Calculated properties

According to DD-PBE0 on HSE06 geometries, Ni on C's site in C (Fd-3m) (charge +1, spin 1/2, about C2v symmetry, nucleus: C with 4 C at 1.51 to 1.55 Å, 2.62 Å from the atom with the most spin, mean of 4 alike) has an isotropic ¹³C hyperfine coupling a of 5.45 MHz, an axial ¹³C hyperfine coupling b (A∥ = a + 2b) of 1.33 MHz and a net spin on the atom (in its Voronoi cell) of 0.009 electrons.